Na2Li2Zn2SeS3 [Cm] by PBEsol → VRH shear modulus G 23.70 GPa, VRH-averaged elastic modulus E 59.67 GPa, highest zone-center phonon frequency of the computed cell 459.3 1/cm, mixing energy relative to NaLiZnSe2 and NaLiZnS2 in the P3m1 structure 16.29 meV per atom, Poisson's ratio (Hill) 0.259, vL (polycrystal) 4.713 km/s
magnesium cadmium mercury sulfide Mg2Cd3HgS6 [P3m1] by PET-OMat-S (machine-learned potential) → VRH shear modulus G 17.57 GPa, VRH-averaged elastic modulus E 47.48 GPa, C11 82.19 GPa, C12 41.30 GPa, C13 36.18 GPa, C33 86.58 GPa
zinc-blende GeC [F-43m] by PET-OMAD-S (machine-learned potential) → VRH shear modulus G 141.3 GPa, VRH-averaged elastic modulus E 335.0 GPa, C11 310.6 GPa, C12 111.1 GPa, C44 178.3 GPa, highest zone-center phonon frequency of the computed cell 744.6 1/cm
BaAg2Ga3 [P6/mmm] by PET-OMat-S (machine-learned potential) → VRH shear modulus G 23.07 GPa, VRH-averaged elastic modulus E 60.63 GPa, C11 74.42 GPa, C12 36.95 GPa, C13 43.98 GPa, C33 97.94 GPa
Zn6S4SeTe [P3m1] by PBEsol → VRH shear modulus G 30.96 GPa, VRH-averaged elastic modulus E 80.81 GPa, C11 113.6 GPa, C12 51.42 GPa, C13 40.27 GPa
AgCu2Pt [I-4m2] by PET-OMat-S (machine-learned potential) → VRH shear modulus G 33.00 GPa, VRH-averaged elastic modulus E 92.14 GPa, C11 164.2 GPa, C12 147.9 GPa, C13 128.9 GPa, C33 190.5 GPa
Sc2TeSe [R3m] by PET-OMat-S (machine-learned potential) → VRH shear modulus G 39.37 GPa, VRH-averaged elastic modulus E 99.82 GPa, relative total energy (P63/mmc phase taken as zero) 33.36 meV per atom, Poisson's ratio (Hill) 0.268, vL (polycrystal) 4.802 km/s, vt (polycrystal) 2.705 km/s
yttrium indium selenide YInSe2 [R3m] by PBEsol (remark: doubtful: it relaxed to a cell whose proportions differ from the given one's by over 8%) → VRH shear modulus G 21.16 GPa, VRH-averaged elastic modulus E 54.21 GPa, C11 66.31 GPa, C12 23.92 GPa, C13 27.79 GPa